formula & symmetry & functional & mass density [g/cm3] & energy above the lowest-energy combination of other phases [meV per atom] & atomization energy per atom [eV/atom] & DOS at E$_{F}$ [per eV per atom] \\
\hline
HfZn3Ga3 & R-3m & DFT (r2SCAN) & 7.82 & 47 & 2.95 & 0.27 \\